DFT results

r2SCAN meta-GGA gives InAl4P5 (I-4) (remark: without LO-TO splitting) a highest Γ-point phonon frequency of 440 1/cm.
SevenNet-0 (machine-learned potential) gives MnRh2 (C2/m) (remark: not the ground state; without LO-TO splitting) a highest Γ-point phonon frequency of 235 1/cm.
HSE06 hybrid DFT predicts that CaPt3ZnAl (P2/m) (remark: without LO-TO splitting) has a highest Γ-point phonon frequency of 336 1/cm.
DFT (PBEsol) predicts that BaP (P$\bar{6}$m2) (remark: without LO-TO splitting) has a highest Γ-point phonon frequency of 331 1/cm.